{"formula": "monoclinic La₆Ir₂SeS₃", "sg": "C2/m, #12", "case": "193Ir Mössbauer parameters", "xc": "r²SCAN+rVV10", "Ir Mössbauer isomer shift with respect to iridium metal [mm/s]": 3.83}
{"formula": "tetragonal Hf₂IrIn", "sg": "P4/mmm, #123", "case": "193Ir Mössbauer parameters", "xc": "r2SCAN", "Ir Mössbauer isomer shift with respect to iridium metal [mm/s]": 1.03}
{"formula": "orthorhombic Y₃IrO", "sg": "Cmcm, #63", "case": "193Ir Mössbauer parameters", "xc": "r2SCAN", "Ir Mössbauer isomer shift with respect to iridium metal [mm/s]": 2.40}
{"formula": "Ti2IrS6", "sg": "C2/m", "case": "193Ir Mössbauer spectrum", "xc": "r²SCAN+rVV10", "Ir Mössbauer isomer shift with respect to iridium metal [mm/s]": -0.62}
{"formula": "cubic TaMnIrGa", "sg": "F4̄3m, #216", "case": "193Ir Mössbauer parameters", "xc": "r2SCAN", "Ir Mössbauer isomer shift with respect to iridium metal [mm/s]": 0.54, "Ir quadrupole splitting [mm/s]": 0.00}
{"formula": "orthorhombic Ba₄TiIrO₈", "sg": "Cmmm, #65", "case": "193Ir Mössbauer parameters", "xc": "r2SCAN", "Ir Mössbauer isomer shift with respect to iridium metal [mm/s]": -1.11}
{"formula": "monoclinic RbIrO₄", "sg": "C2/c, #15", "case": "193Ir Mössbauer parameters", "xc": "r2SCAN", "Ir Mössbauer isomer shift with respect to iridium metal [mm/s]": 1.99}
{"formula": "tetragonal TiIrCuZn", "sg": "I4̄m2, #119", "case": "193Ir Mössbauer parameters", "xc": "r2SCAN", "Ir Mössbauer isomer shift with respect to iridium metal [mm/s]": 0.81}
{"formula": "orthorhombic Y₂NiIrAl₄", "sg": "Amm2, #38", "case": "193Ir Mössbauer parameters", "xc": "r2SCAN", "Ir Mössbauer isomer shift with respect to iridium metal [mm/s]": 1.16}
{"formula": "FeCrIrO6", "sg": "P-31c", "case": "193Ir Mössbauer spectrum", "xc": "r2SCAN", "Ir Mössbauer isomer shift with respect to iridium metal [mm/s]": 0.37}
{"formula": "tetragonal BiCoIrO₆", "sg": "P4₂nm, #102", "case": "193Ir Mössbauer parameters", "xc": "r2SCAN", "Ir Mössbauer isomer shift with respect to iridium metal [mm/s]": 0.02}
{"formula": "hexagonal Nb₂Co₃Ir", "sg": "P6₃/mmc, #194", "case": "193Ir Mössbauer parameters", "xc": "r2SCAN", "Ir Mössbauer isomer shift with respect to iridium metal [mm/s]": 1.84}
{"formula": "orthorhombic Zr₃Ir₂CuZn₂Al", "sg": "Amm2, #38", "case": "193Ir Mössbauer parameters", "xc": "r2SCAN", "Ir Mössbauer isomer shift with respect to iridium metal [mm/s]": 1.93}
{"formula": "Ni6IrZn2", "sg": "C2/m", "case": "193Ir Mössbauer spectrum", "xc": "r2SCAN", "Ir Mössbauer isomer shift with respect to iridium metal [mm/s]": 1.27}
{"formula": "tetragonal Ta₅NbIr₂", "sg": "P4̄m2, #115", "case": "193Ir Mössbauer parameters", "xc": "r2SCAN", "Ir Mössbauer isomer shift with respect to iridium metal [mm/s]": 1.43}
{"formula": "La8Rh2IrPt", "sg": "P2/m", "case": "193Ir Mössbauer spectrum", "xc": "r2SCAN", "Ir Mössbauer isomer shift with respect to iridium metal [mm/s]": 3.75}